Compound & Symmetry & System & Theory & Remark & Specific surface energy [J m-2] & observed \\
\hline
hexagonal BaPtSb & P-6m2, no. 187 & (11-20) face, 9.1-Å-thick slab & PBE & doubtful: it includes the strain energy of another functional's geometry & 0.63 & - \\
orthorhombic CoAgSn$_2$ & Pmn2$_1$, no. 31 & (100) face, 7.8-Å-thick slab & PBEsol & - & 0.70 & - \\
tetragonal ordered Sn$_{0.5}$Si$_{0.5}$O$_2$ & I4$_1$/amd, no. 141 & (110) face, 9.3-Å-thick slab & PBE+D3(BJ) & doubtful: it includes the strain energy of another functional's geometry & 1.33 & - \\
zircon-type scandium orthophosphate & I4$_1$/amd, no. 141 & (110) face, 7.1-Å-thick slab & PBE & - & 0.76 & - \\
tetragonal ZrGeTe & P4/nmm, no. 129 & (100) face, 7.8-Å-thick slab & PBEsol & - & 1.33 & - \\
CaF2-type platinum dialuminide & - & (110) face, 6.3-Å-thick slab & r²SCAN & - & 1.54 & - \\
monoclinic TiIrSi$_2$ & P2$_1$/m, no. 11 & (001) face, 12.0-Å-thick slab & LDA & doubtful: it includes the strain energy of another functional's geometry & 2.32 & - \\
orthorhombic In$_2$GaAsSb$_2$ & Imm2, no. 44 & (010) face, 19.9-Å-thick slab & LDA & doubtful: it includes the strain energy of another functional's geometry & 0.55 & - \\
orthorhombic PdSn & Pnma, no. 62 & (100) face, 12.3-Å-thick slab & PBE & - & 1.12 & - \\
Ba2LiOsO6 & Fm-3m & (110) surface, 11.4 Å film & PET-OMAD-S (machine-learned potential) & - & 0.66 & - \\
orthorhombic ordered Ta$_{0.5}$Nb$_{0.5}$N & Pmm2, no. 25 & (010) face, 13.2-Å-thick slab & BLYP & doubtful: it includes the strain energy of another functional's geometry & 2.59 & - \\
orthorhombic InGaAlAs$_3$ & Imm2, no. 44 & (010) face, 8.2-Å-thick slab & PBE+D3(BJ) & doubtful: it includes the strain energy of another functional's geometry & 0.79 & - \\
rhombohedral silicon carbide (SiC) & R3m, no. 160 & (11-20) face, 7.7-Å-thick slab & non-SCC DFTB (tight binding) & - & 2.48 & SiC (hexagonal, P63mc): mean surface energy = 3 J/m² \\
tetragonal indium bismuthide (InBi) & P4/nmm, no. 129 & (001) face, 14.7-Å-thick slab & PET-OMAD-S (machine-learned potential) & - & 0.24 & - \\
trigonal BAlN$_2$ & P3m1, no. 156 & (11-20) face, 7.1-Å-thick slab & PBE+D4 & - & 1.39 & - \\
Ga2NP & P3m1 & (11-20) surface, 3.5 Å film & PBEsol & - & 0.38 & - \\
hexagonal ordered TaAs$_{0.5}$P$_{0.5}$ & P-6m2, no. 187 & (11-20) face, 5.0-Å-thick slab & AM05 & doubtful: it includes the strain energy of another functional's geometry & 2.32 & - \\
gold (Au) & - & (001) face, 8.3-Å-thick slab & CHGNet 0.3.0 (machine-learned potential) & - & 0.42 & Au (Fm-3m): mean surface energy = 1.41 J/m² (near melting point) \\
monoclinic ordered Ge$_{0.5}$Si$_{0.5}$O$_2$ & P2$_1$/c, no. 14 & (001) face, 9.4-Å-thick slab & rigid-ion Morse (force field) & - & 2.05 & - \\
NbTaC & P3m1 & (11-20) surface, 6.3 Å film & LDA & doubtful: it includes the strain energy of another functional's geometry & 3.71 & - \\
dhcp copper & - & (0001) face, 14.5-Å-thick slab & PBE & doubtful: it includes the strain energy of another functional's geometry & 1.29 & Cu (Fm-3m): mean surface energy = 1.65 J/m² \\
zinc-blende GaSb & F-43m & (110) surface, 8.6 Å film & PBE+D3(BJ) & doubtful: it includes the strain energy of another functional's geometry & 0.68 & - \\
Pd2InSb & Pmma & (100) surface, 10.5 Å film & r²SCAN & doubtful: it includes the strain energy of another functional's geometry & 0.61 & - \\
orthorhombic Ga$_2$AlP$_3$ & Imm2, no. 44 & (100) face, 3.9-Å-thick slab & PET-OMat-S (machine-learned potential) & - & 0.63 & - \\